Simulation summary

At the r2SCAN's bands fitted to HSE06's (with spin-orbit coupling) level, MgZn₂Te₃ in Cc shows an E_g used (HSE06+SOC) of 2.30 eV.
According to r2SCAN's bands fitted to HSE06's (with spin-orbit coupling), C in Immm has an E_g used (HSE06+SOC) of 1.36 eV.
At the r2SCAN's bands fitted to HSE06's (with spin-orbit coupling) level, Mg2SeS in P-4m2 shows an E_g used (HSE06+SOC) of 3.75 eV.
According to r2SCAN's bands fitted to HSE06's (with spin-orbit coupling), beta-NaGaO₂ has an E_g used (HSE06+SOC) of 4.65 eV.
At the r2SCAN's bands fitted to HSE06's (with spin-orbit coupling) level, Mg2CdZnSe4 in I-42m shows an E_g used (HSE06+SOC) of 2.60 eV.
According to r2SCAN's bands fitted to HSE06's (with spin-orbit coupling), CdSiP2 in I-42d has an E_g used (HSE06+SOC) of 1.98 eV.
According to r2SCAN's bands fitted to HSE06's (with spin-orbit coupling), MgIn₂GeN₄ in I-42m has an E_g used (HSE06+SOC) of 1.98 eV.
At the r2SCAN's bands fitted to HSE06's (with spin-orbit coupling) level, Ag2GeO3 in P212121 shows an E_g used (HSE06+SOC) of 1.47 eV.